{"compound": "pristine Pt(111) compared with an amorphous Si₃N₄ surface carrying 4.3 NH₂ and 4.3 NH groups per nm²", "system": "initial uptake of bis(acetylacetonato)dioxomolybdenum with no inhibitor, p_precursor = 10 Pa", "method": "transition-state theory on r2SCAN+rVV10 (no better than guessing on published processes)", "remark": "this method missed its lab check on sticking probabilities; first steps on ideal surfaces, not a film's selectivity; one patch of a glass that a learned potential made; the slab has a lower form; this approach missed its lab check on selectivity; uptake on Pt(111) may be too high; uptake on Si3N4 may be too low", "log10 of the uptake rate on Pt(111) over that on Si3N4 (150 °C)": 1.2, "log10 of the uptake rate on Pt(111) over that on Si3N4 (250 °C)": 2.2, "log10 of the uptake rate on Pt(111) over that on Si3N4 (350 °C)": 3.0}